DFT results

Compound & Space group & Case & Functional & Remark & E − E(P63mc ordering) [meV/atom] \\
\hline
Zn$_2$SSe & P3m1 & P3m1-type order, 25% pairs of dissimilar atoms & PBE+D4 & doubtful: it includes the strain energy of another functional's geometry & 0.055 \\
Ga$_2$AlN$_3$ & P3m1 & P3m1-type order, 17% pairs of dissimilar atoms & HSEsol & doubtful: it includes the strain energy of another functional's geometry & -0.845 \\